Computed values

Compound; Space group; System; Method; Result
Ti3ZnC2 MAX phase; -; -; r2SCAN; "shear elastic modulus 99.6 GPa; E 246 GPa"
orthorhombic NiBSb2; Cmmm; -; r²SCAN+rVV10; atomic volume 18.8 Å³/atom
rhombohedral YbYI5; R3m; -; r²SCAN+rVV10; "density 5.03 g/cm3; ΔE vs. competing phases 259 meV/atom; cohesion energy 3.39 eV atom⁻¹"
rhombohedral Zn5Fe2O8; R3m; -; r²SCAN+U; atomic volume 11.5 Å³/atom
Al2Si; P21/m; -; r2SCAN; heat of formation 0.04 eV atom⁻¹
rhombohedral MgTcO3(11-20) surface; R3c; -; r2SCAN; E_vac − E_VBM 4.99 eV
Ca3CuNi2N3; Cccm; (201) surface; PBEsol; vacuum work function 3.22 eV
monoclinic SrHfPtAu2; C2/c; -; r2SCAN; heat of formation -0.89 eV atom⁻¹